Simulation summary

gaseous CF2ICF2I, name: tetrafluoro-1,2-diiodoethane
functional: ωB97X-D3(BJ)
C-I bond length: 2.134 Å
C-F bond length: 1.341 Å
C-C distance: 1.548 Å